First-principles data

Compound & Symmetry & Case & Functional & Remark & Energy of substitution [eV] \\
\hline
tetragonal barium copper oxide (BaCu$_{2}$O$_{2}$) & #141 & Co$_\text{Cu}$, 1/12 substitution & DFT-PBEsol & doubtful: it relaxed to a cell whose proportions differ from the given one's by over 8% & 0.80 \\
trigonal Bi$_{3}$TeS$_{2}$ & #164 & P$_\text{S}$ (6-fold site), 1/12 substitution & r2SCAN+rVV10 & - & 1.36 \\
tetragonal ZrS (zirconium monosulfide) & #129 & Ti$_\text{Zr}$, 1/16 substitution & OFR2 & doubtful: it includes the strain energy of another functional's geometry & 0.53 \\
tetragonal magnesium silver indium telluride (Mg$_{2}$AgInTe$_{4}$) & #121 & Ga$_\text{In}$, 1/4 substitution & DFT (r2SCAN) & - & 0.21 \\
tetragonal gold oxide (AuO) & #88 & N$_\text{O}$, 1/16 substitution & DFT-PBEsol & - & 2.32 \\
rhombohedral Zr-Nb-Ni-Sn compound Zr$_{4}$NbNi$_{5}$Sn$_{5}$ & #160 & Al$_\text{Sn}$ (site 5 of 5), 1/15 substitution & rev-vdW-DF2 & doubtful: it includes the strain energy of another functional's geometry & -0.14 \\
rhombohedral indium tin bromide (InSnBr$_{3}$) & #161 & Pb$_\text{In}$, 1/6 substitution & hybrid DFT (HSE06) & doubtful: it includes the strain energy of another functional's geometry & 1.33 \\
monoclinic magnesium cadmium telluride (MgCd$_{2}$Te$_{3}$) & #9 & Pb$_\text{Cd}$ (site 2 of 2), 1/12 substitution & DFT (LDA) & doubtful: it includes the strain energy of another functional's geometry & 0.85 \\
tetragonal zircon BVO & - & Cd$_\text{Bi}$, 1/6 substitution & r2SCAN+D3(BJ)-ATM & - & 2.23 \\
trigonal Ge (germanium) & #164 & Be$_\text{Ge}$, 1/36 substitution & vdW-DF3-opt1 & doubtful & 0.70 \\
triclinic Pb$_{8}$STe$_{7}$ & #2 & In$_\text{Pb}$ (site 2 of 4), 1/16 substitution & hybrid DFT (HSE06) & - & 0.56 \\
Ta2VO6 & P42/mnm & Co substituting for Ta, 1 in 8 & DFT-PBEsol & not the ground state & 3.62 \\